[DD-PBE0 on HSE06 geometries] MgO in Fm-3m, N-H pair (N(O)–H(i)), charge -1, spin 1/2, about Cs symmetry, nucleus: Mg with 1 H at 1.85 Å, 1 N at 2.03 Å and 5 O at 2.09 to 2.26 Å, 1.85 Å from the atom with the most spin (remark: this charge is never the stable one): CQ(²⁵Mg) = -10.1 MHz, Voronoi spin population of the atom = 0.000 electrons
[PBEsol on HSE06 geometries] zinc-blende InP in F-43m, Mg on In's site next to P on In's site, charge 0, spin 1/2, about C1 symmetry, nucleus: Mg with 4 P at 2.50 to 2.64 Å, part of the defect, 4.78 Å from the atom with the most spin: CQ(²⁵Mg) = 4.64 MHz, Voronoi spin population of the atom = 0.002 electrons
[PBEsol on HSE06 geometries] wurtzite AlN in P63mc, Ga on Al's site next to Mg on Al's site, charge 0, spin 1/2, about Cs symmetry, nucleus: Mg with 4 N at 1.99 to 2.24 Å, part of the defect, 2.24 Å from the atom with the most spin: CQ(²⁵Mg) = 17.5 MHz, Voronoi spin population of the atom = 0.018 electrons
[DD-PBE0 on HSE06 geometries] beta-Si3N4, C-Mg pair (C(Si)–Mg(Si)), charge -1, spin 1/2, about C1 symmetry, nucleus: Mg with 4 N at 1.94 to 2.02 Å, part of the defect, 3.24 Å from the atom with the most spin: CQ(²⁵Mg) = 6.52 MHz, Voronoi spin population of the atom = -0.002 electrons
[r²SCAN on HSE06 geometries] cubic diamond (C), Mg-vacancy complex (Mg(C)–V(C)), charge +1, spin 3/2, about C2h symmetry, nucleus: Mg with 6 C at 2.09 to 2.10 Å, part of the defect, 2.1 Å from the atom with the most spin (remark: a state with opposed spins is lower; the ground state is unsure): CQ(²⁵Mg) = -27.1 MHz, Voronoi spin population of the atom = 0.141 electrons
[DD-PBE0 on HSE06 geometries] θ-Al2O3, Mg substituting for Al, charge 0, spin 1/2, on the Al site with 6 O at a mean 1.93 Å, about C1 symmetry, nucleus: Mg with 6 O at 1.96 to 2.12 Å, part of the defect, 2.12 Å from the atom with the most spin (remark: HSE06, which gave the structure, may spread the hole too far): CQ(²⁵Mg) = 8.15 MHz, Voronoi spin population of the atom = -0.004 electrons
[DD-PBE0 on HSE06 geometries] α-GaN, Li-Mg pair (Li(Ga)–Mg(Ga)), charge -1, spin 1, about Cs symmetry, nucleus: Mg with 4 N at 2.02 to 2.05 Å, part of the defect, 2.04 Å from the atom with the most spin: CQ(²⁵Mg) = 5.59 MHz, Voronoi spin population of the atom = 0.005 electrons
[DD-PBE0 on HSE06 geometries] alpha-quartz SiO2, Mg-Mg pair (Mg(Si)–Mg(Si)), charge -1, spin 1/2, about C1 symmetry, nucleus: Mg with 4 O at 1.83 to 2.25 Å, part of the defect, 2.25 Å from the atom with the most spin: CQ(²⁵Mg) = 19.3 MHz, Voronoi spin population of the atom = -0.003 electrons
[DD-PBE0 on HSE06 geometries] beta-Ga2O3, Mg-S pair (Mg(Ga)–S(O)), charge 0, spin 1/2, on the O site with 3 Ga at a mean 1.91 Å and the Ga site with 6 O at a mean 2.00 Å, about C1 symmetry, nucleus: Mg with 5 O at 1.97 to 2.14 Å and 1 S at 2.55 Å, part of the defect, 2.55 Å from the atom with the most spin (remark: this charge is never the stable one): CQ(²⁵Mg) = 7.22 MHz, Voronoi spin population of the atom = 0.036 electrons
[PBEsol on HSE06 geometries] 4H-SiC in P63mc, Mg on Si's site next to vanadium (V, which isn't a vacancy) on Si's site, 4H polytype, charge +1, spin 1, on the hexagonal site of Si and the quasi-cubic site of Si, about Cs symmetry, nucleus: Mg with 4 C at 2.09 to 2.16 Å, part of the defect, 2.12 Å from the atom with the most spin: CQ(²⁵Mg) = -5.84 MHz, Voronoi spin population of the atom = 0.084 electrons
[PBEsol on HSE06 geometries] anatase (TiO2), F-Mg pair (F(O)–Mg(Ti)), charge 0, spin 1/2, about C2v symmetry, nucleus: Mg with 5 O at 2.03 to 2.17 Å and 1 F at 2.08 Å, part of the defect, 2.17 Å from the atom with the most spin (remark: this charge is never the stable one): CQ(²⁵Mg) = 5.47 MHz, Voronoi spin population of the atom = -0.001 electrons
[DFT-HSE06] cubic In2O3, Mg-Mo pair (Mg(In)–Mo(In)), charge +1, spin 1/2, on the In site with 6 O at a mean 2.18 Å and the In site with 6 O at a mean 2.19 Å, about C1 symmetry, nucleus: Mg with 5 O at 2.04 to 2.18 Å, part of the defect, 3.45 Å from the atom with the most spin: CQ(²⁵Mg) = 8.28 MHz, EFG asymmetry (Vxx − Vyy)/Vzz = 0.55, Voronoi spin population of the atom = 0.001 electrons
[r²SCAN on HSE06 geometries] HfZrO4 in Pc, F on O's site next to Mg on Hf's site, polar orthorhombic phase, Hf and Zr in alternate (001) planes, charge 0, spin 1/2, on the O site with 1 Hf and 2 Zr at a mean 2.11 Å, about C1 symmetry, nucleus: Mg with 6 O at 2.09 to 2.34 Å and 1 F at 2.28 Å, part of the defect, 2.1 Å from the atom with the most spin (remark: this charge is never the stable one): CQ(²⁵Mg) = 8.94 MHz, Voronoi spin population of the atom = -0.005 electrons
[r²SCAN on HSE06 geometries] BN in F-43m, Mg on B's site next to a vacancy of N, charge +1, spin 1/2, about C3v symmetry, nucleus: Mg with 3 N at 1.91 Å, part of the defect, 2.48 Å from the atom with the most spin: CQ(²⁵Mg) = 4.37 MHz, Voronoi spin population of the atom = 0.161 electrons
[PBEsol on HSE06 geometries] cubic GaP, Mg-vacancy pair (Mg(Ga)–V(P)), charge +1, spin 1/2, about C3v symmetry, nucleus: Mg with 3 P at 2.46 Å, part of the defect, 3.95 Å from the atom with the most spin (remark: this charge is never the stable one): CQ(²⁵Mg) = 17.1 MHz, Voronoi spin population of the atom = 0.131 electrons